{"formula": "transformation of Br₂ plus SiH₂(SiH₃)₂ into SiH₃Br plus SiH₂Br(SiH₃) under aqueous conditions", "case": "1 mol dm⁻³ in pure water, undissociated forms, no explicit solvent", "xc": "PBE0-D3(BJ)/SMD//B3LYP-D4", "remark": "checked against only a few measurements", "ΔG at 25 °C [kJ mol⁻¹]": -258.4}